Simulation summary

We ran r2SCAN on a nearest-neighbor As<sub>N</sub>–Ca<sub>Ga</sub> pair in wurtzite gallium nitride (lowest-energy configuration for each charge state) (remark: not checked against measurements) and found that its lowest principal value of the elastic dipole (positive if it expands the crystal) (charge +2, Fermi level at the valence band top) is 21.4 eV, its middle principal value of the elastic dipole (positive if it expands the crystal) (charge +2, Fermi level at the valence band top) is 29.9 eV and its highest principal value of the elastic dipole (positive if it expands the crystal) (charge +2, Fermi level at the valence band top) is 41.8 eV.
We ran r2SCAN+rVV10 on the band of the skeletal bend at N bonded to two C and Hf (mixed with the skeletal bend at Hf bonded to two N and two O; one mode per cell) at the reacting site before the step (O)2Hf(NEtMe)2* + H2O → (O)2Hf(NEtMe)(OH)* + HNEtMe (earlier: Hf(NEtMe)4 binds at O-H and loses NEtMe as HNEtMe, then the grafted group loses NEtMe as HNEtMe to another O-H) on a-SiO<sub>2</sub> (4.1 OH/nm²) (1.5 nm² per periodic cell) (remark: one small patch, and a learned potential made the glass) and found that its share of the named motion in the band is 41 %.
We ran r2SCAN+rVV10 on the reaction Ca-O + HF → Ca-F + H-O of one molecule with one Ca-O bond in amorphous-phase CaMgSi<sub>2</sub>O<sub>6</sub> (at one 2.29 Å bond picked for a low transition state, with the attacked Ca bonded to 7 O, and the leaving O to 1 Si, 1 Mg and 1 Ca at angles of 93° and 143° to the bond, in the product) (remark: a learned potential made the glass; other bonds change too; the molecule falls apart with no barrier) and found that its distance from the attacked Ca to the leaving O is 4.06 Å, its distance from the attacked Ca to the molecule's F is 2.42 Å, its distance from the molecule's F to the transferred H is 1.45 Å and its distance from the leaving O to the transferred H is 1.01 Å.
We ran HSE06 on r2SCAN geometries on an O atom (bonded to 4 In; 3.67 Å from the defect) at interstitial H (charge +1; as a hydroxyl; nearest metals In at 2.6 Å, In at 2.6 Å, Zn at 2.7 Å, In at 2.8 Å and In at 3.3 Å) in a-In–Ga–Zn–O with cation ratio In:Ga:Zn = 10:1:1 (remark: such values missed their lab check; a learned potential made the glass) and found that its quadrupole coupling C_Q of ¹⁷O is 1.94 MHz.
When self-trapped holes (a peroxide at charge +2) in amorphous Ga-Zn oxide (Ga:Zn = 5:1) (within a few Å of a VBM O site, initial bonds: O–Ga 1.82 Å, O–Ga 1.86 Å, O–Ga 1.92 Å) is calculated with HISS (remark: a learned potential made the glass; not checked against measurements, and a related check on crystals missed; one site in one model), the transition level below conduction band (+2/0) is 3.05 eV and the transition level above valence band (+2/0) is 1.46 eV.
We ran r2SCAN on r2SCAN+rVV10 geometries on a surface O atom (bonded to 2 La, and to Zr of the adsorbate; 0.1 Å below the adsorbate-free surface's top heavy atom) beside the adsorbed product of the step O-H* + O-Zr(C5H5)(NMe2)2* → (O)2Zr(C5H5)(NMe2)* + HNMe2 (earlier: ZrCp(NMe2)3 binds at O-H and loses NMe2 as HNMe2) on hydroxylated hexagonal La2O3(0001), with 10.0 OH per nm² (coverage 0.83 per nm²) (remark: one of several forms of this termination; the surface is metastable, as it has a lower form; the product may have lower forms) and found that its Bader charge of O (ground state) is -1.30 e.
We ran rev-vdW-DF2 on Mo(PF<sub>3</sub>) adspecies on the Si termination of Mo<sub>5</sub>Si<sub>3</sub>(110) (remark: a ligand is bound by another atom than usual) and found that its net Bader charge on the adsorbate is -0.20 e, its work function change on adsorption (one adsorbate per 1.01 nm²) is -0.11 eV and its highest harmonic wavenumber of the adsorbate is 795 cm-1.
We ran G0W0@ωB97X-D3(BJ)//ωB97X-D3(BJ) on gaseous GeMe3(OSiH3) (name: trimethyl(siloxy)germane) (remark: not checked against measurements) and found that its binding energy of occupied level 11 (counted from the highest, with levels of like energy grouped) is 22.3 eV, its binding energy of occupied level 12 (counted from the highest, with levels of like energy grouped) is 23.2 eV and its binding energy of occupied level 13 (counted from the highest, with levels of like energy grouped) is 29.7 eV.
We ran r2SCAN+rVV10 on the etch step (*Ge)(*Si)(*SiH)Ge(OH) + H2O(g) → (*Ge)(*SiH)Ge(OH)2 + *SiH (H2O breaking the Ge-Si back bond) on Si<sub>0.5</sub>Ge<sub>0.5</sub>(100)(2×1) with two H per dimer (one on each atom) (Ge centre, starting bond lengths Ge–O 1.81 Å, Ge–Si 2.40 Å, Ge–Si 2.48 Å, Ge–Ge 2.45 Å, 2.40 Å bond cleaved, surface area per cell 1.22 nm²) (remark: this method missed its lab check on barriers; one random arrangement of the alloy) and found that its activation barrier (from the adsorbed state) is 1.80 eV, its transition-state energy (relative to the separated reactants) is 1.30 eV and its reverse barrier is 1.05 eV.
When a C atom (in C5H5Co; bonded to H, 2 C and Co; one of 5 alike) of the adsorbed product of the step O-H* + CoCp2 → O-Co(C5H5)* + CpH on (0001)-oriented α-Al<sub>2</sub>O<sub>3</sub> with its surface hydroxylated to 15.3 bridging OH per nm² (θ = 0.73 nm⁻²) is calculated with r2SCAN ΔSCF on r2SCAN+rVV10 geometries (remark: not checked against measurements; the program warned about the relaxation's electronic state; the product may have lower forms), the core-level C 1s binding-energy shift (relative to C bonded to 4 H in gaseous CH4) is -2.46 eV, the initial-state part of the C 1s shift (relative to C bonded to 4 H in gaseous CH4) is -0.14 eV and the final-state (screening) part of the C 1s shift (relative to C bonded to 4 H in gaseous CH4) is -2.32 eV.
When Si–Si bond rupture in aqueous medium with NH<sub>2</sub>O⁻ as the etching species (silicon represented by the cluster SiF<sub>3</sub>–SiH<sub>3</sub>) (with 3 extra explicit water molecules and 1 M etchant, via an associative route) is calculated with LC-ωPBE-D3(BJ)/SMD//B3LYP-D4 (remark: this method missed its lab check), the Gibbs energy of the fourth transition state relative to the separated reactants (Si-O forms, 25 °C) is -47.0 kJ/mol, the Gibbs energy of the fourth intermediate relative to the separated reactants (adduct, 25 °C) is -61.3 kJ/mol, the Gibbs energy of the fifth transition state relative to the separated reactants (Si-Si breaks, 25 °C) is -23.1 kJ/mol, the Gibbs energy of the fifth intermediate relative to the separated reactants (with the bond broken and a new group on the center, 25 °C) is -44.2 kJ/mol, the Gibbs energy of the sixth transition state relative to the separated reactants (H transfer, 25 °C) is -45.8 kJ/mol and the Gibbs energy of the product complex relative to the separated reactants (25 °C) is -165.4 kJ/mol.
We ran r2SCAN on a nearest-neighbor Be<sub>In</sub>–P<sub>In</sub> pair in zinc blende indium phosphide (charge 0, Cs symmetry, local vibrational mode: the 10th highest of 13 found about its light atoms, in a phonon gap) (remark: its lab check passed, but had no case like this; further local modes may be missing) and found that its harmonic wavenumber is 241 cm-1.
When the aqueous conversion of [WCl(OH)3(H2O)2] (distorted octahedral, triplet) to [WCl(OH)3(H2O)] (trigonal bipyramidal, triplet) (balanced with H2O(l)) is calculated with r2SCAN-D4/SMD//B3LYP-D4 with no outer waters (remark: not checked against measurements), the standard Gibbs energy change at 25 °C is 11.4 kJ/mol.
We ran r2SCAN on HSE06 geometries on Rh<sub>Hf</sub> in monoclinic hafnium oxide in P2<sub>1</sub>/c, #14 (charge -2, spin 1/2, about C1 symmetry, nucleus: O with 3 Hf at 2.10 to 2.21 Å and 1 Rh at 2.18 Å, 2.18 Å from the atom with the most spin) (remark: in a test radical the isotropic part was over 25% off the all-electron value) and found that its isotropic ¹⁷O hyperfine coupling a is -18.6 MHz and its axial ¹⁷O hyperfine coupling b (A∥ = a + 2b) is -1.90 MHz.
We ran harmonic transition-state theory on optB88-vdW//rev-vdW-DF2 on the bond-breaking step AlCl<sub>3</sub>* → AlCl<sub>2</sub>* + chlorine adatom on iridium (111) with a preadsorbed AlCl density of 4.8 nm⁻² (slab cell with a surface area of 1.03 nm²) (remark: the same calculation in rev-vdW-DF2 missed its lab check on clean surfaces' barriers; an adsorbed state may be short-lived) and found that its log10 of the forward rate constant in s⁻¹ (200 °C) is 9.0, its log10 of the forward rate constant in s⁻¹ (300 °C) is 9.7 and its log10 of the forward rate constant in s⁻¹ (400 °C) is 10.1.
When a regular O atom near the interface of SiO2 on the polar faces of 4H-SiC (0.9 Å into the amorphous SiO2 from interface 1, the Si face, (0001), of 4H-SiC against SiO2, total charge +1, reaction: H in a bond of the channel → H on the interface's O) is calculated with HISS (remark: one path at one site in one model; the reactants have a lower arrangement; not checked against measurements), the forward barrier is 0.61 eV and the reaction energy (final less initial state) is -0.64 eV.
When an O atom (bonded to 1 Zn at 1.95 Å and 3 In at 2.17 to 2.24 Å; 2.7 Å from the defect's centre; 5.6 Å into the amorphous In3GaZn2O8 from the interface) at an O vacancy with added N (charge -1; 6.8 Å into the amorphous In3GaZn2O8 from the interface) in a stack of amorphous Al<sub>2</sub>O<sub>3</sub> on an amorphous In<sub>3</sub>GaZn<sub>2</sub>O<sub>8</sub> substrate is calculated with PBEsol ΔSCF on HSE06 geometries (remark: atoms' shifts narrowly missed their lab check; one small model of the interface; includes a wider rearrangement of the stack), the core-level O 1s binding-energy shift (relative to the mean line inside the amorphous In3GaZn2O8 without the defect) is -0.60 eV, the initial-state part of the O 1s shift (relative to the mean line inside the amorphous In3GaZn2O8 without the defect) is -0.46 eV and the final-state (screening) part of the O 1s shift (relative to the mean line inside the amorphous In3GaZn2O8 without the defect) is -0.14 eV.
When Si<sub>3</sub>H<sub>8</sub>* → SiH<sub>3</sub>SiHSiH<sub>3</sub>* + H* on Co/Si-terminated CoSi(100) with 3.4 preadsorbed CH<sub>2</sub>CHCH<sub>2</sub> per nm² (slab cell with a surface area of 1.17 nm²) is calculated with RPBE//rev-vdW-DF2 (remark: not checked against measurements; the layer rearranges into a higher form than its reference, and a lower one may exist; it may split as it lands), the reaction energy (each species adsorbed separately) is 0.22 eV.
We ran HSE06 on r2SCAN geometries on an O atom (bonded to 4 In; 3.91 Å from the defect) at interstitial H (charge -1; as a hydroxyl; nearest metals Ga at 2.4 Å, In at 2.5 Å, In at 2.8 Å, In at 3.0 Å and In at 3.6 Å) in a-In–Ga–Zn–O with cation ratio In:Ga:Zn = 3:2:1 (remark: such values missed their lab check; a learned potential made the glass; it may ionize in a larger cell; metals trap two of the electrons, and in HSE06 such forms are almost never as stable as charge +1) and found that its quadrupole coupling C_Q of ¹⁷O is -1.57 MHz.
We ran optB88-vdW//rev-vdW-DF2 on the bond-breaking step MoOCl<sub>3</sub>* → MoCl<sub>3</sub>* + oxygen adatom on molybdenum (110) with a preadsorbed C<sub>2</sub>H<sub>5</sub> density of 3.6 nm⁻² (slab cell with a surface area of 1.12 nm²) (remark: the same calculation in rev-vdW-DF2 missed its lab check on clean surfaces' barriers; the layer rearranges into a higher form than its reference, and a lower one may exist; only an estimate, as no saddle converged) and found that its energy of the transition state relative to the gas-phase reactant is -4.21 eV and its energy of the transition state less that on the clean surface, both relative to the gas is 0.54 eV.
When InP (F-43m) with F on 3.12% of the P sites (6.1×10²⁰ cm⁻³) (periodic array of neutral dopants, at the undoped r2SCAN+rVV10 lattice, site symmetry mm2, no spin-orbit coupling) is calculated with r2SCAN (remark: not checked against measurements; another form is close in energy, and other methods may prefer it), the shift on doping of the lowest level into which the conduction band edge splits is -1.703 eV, the spectral weight of the lowest level into which the conduction band edge splits is 10 %, the shift on doping of the second-lowest level into which the conduction band edge splits is 0.165 eV and the spectral weight of the second-lowest level into which the conduction band edge splits is 80 %.
When AlP (aluminum phosphide) in F-43m, #216 (under (111)[-1-12] shear, all other stress components relaxed) is calculated with r2SCAN (remark: past the first instability in r2SCAN), the stiffness of the softest long-wavelength acoustic wave (at 28% shear strain) is -0.2 GPa and the stiffness of the softest long-wavelength acoustic wave (at 31.5% shear strain) is -5.6 GPa.
When a Zn atom (bonded to 4 O; 3.49 Å from the defect) at an O vacancy (charge +2; the missing O was bonded to 2 In and 1 Zn; nearest metals In at 2.4 Å, In at 2.4 Å, Zn at 2.7 Å, Zn at 3.0 Å and Zn at 3.4 Å) in amorphous In-Zn oxide (In:Zn = 1:3) is calculated with HSE06 on r2SCAN geometries (remark: such values missed their lab check; a learned potential made the glass), the quadrupole coupling C_Q of ⁶⁷Zn is -23.1 MHz.
We ran HSE06 ΔSCF on r2SCAN+rVV10 geometries on a surface Zr atom (bonded to 6 O, and to N of the adsorbate; 1.6 Å below the adsorbate-free surface's top heavy atom) beside intact adsorbed imidazole on monoclinic ZrO<sub>2</sub>(-111) hydroxylated to 4.5 bridged OH groups/nm² (θ = 0.75 nm⁻²) (remark: its lab check passed, but had no case like this; less sure for a transition metal in a compound) and found that its core-level Zr 3d5/2 binding-energy shift (relative to the substrate's own line) is -0.29 eV.